{"compound": "silicon (100) surface, 2×1 dimer reconstruction, with one hydrogen atom on each dimer atom", "system": "inhibitor layer of acetic acid (bound by AcOH + H* → C2H3O2* + H2), 1.18 nm² cell", "method": "ωB97M-V//r²SCAN+rVV10", "remark": "r2SCAN+rVV10 missed its lab check on layers' densities and losses; this layer may not form", "saturation coverage, until sites run out or further molecules gain over 0.5 eV less than the first [molecules per nm²]": 6.8}
{"compound": "TiNCl₃ on the mixed nitrogen/titanium-terminated TiN (100) surface", "method": "r²SCAN+rVV10//rev-vdW-DF2", "remark": "the same calculation in rev-vdW-DF2 missed its lab check", "E_form using solid Ti and HCl, NH₃ and H₂ gases as references [eV]": -7.34}